Calculated properties

vdW-DF2 predicts that NH on clean Rh(111) (coverage 1.01 per nm², intact) has a shortest bond from adsorbate N to surface Rh of 2.01 Å.